{"compound": "CuAl₂ (copper dialuminide)", "space_group": "I4/mcm", "system": "one Ar atom captured by the Al monovacancy, argon with 11 Al and 4 Cu in its coordination shell", "method": "PBEsol on rescaled r²SCAN geometries", "remark": "not checked against measurements; the small cell strains the interstitial, raising its energy", "binding energy of interstitial Ar to the vacancy (positive if they attract, without zero-point energy) [eV]": 2.76, "binding energy of interstitial Ar to the vacancy (positive if they attract, with zero-point energy from r2SCAN) [eV]": 2.76}
{"compound": "Rh (elemental rhodium)", "space_group": "Fm-3m", "system": "bound vacancy–argon pair, Ar at a site neighboring 12 Rh", "method": "r2SCAN", "remark": "not checked against measurements; the small cell strains the interstitial, raising its energy", "binding energy of interstitial Ar to the vacancy (positive if they attract, without zero-point energy) [eV]": 7.17, "binding energy of interstitial Ar to the vacancy (positive if they attract, with zero-point energy) [eV]": 7.21}